Calculated properties

Q: What does r2SCAN give for InMnSi (P4/nmm)?
A: The magnetic moment per atom is 0.00 Bohr magnetons per atom.